DFT results

gas-phase oxidative addition Ir(C2H4)Cp + HI → IrH(C2H4)CpI by ωB97X-D3(BJ) => Hirshfeld charge on Ir in the product 0.16 e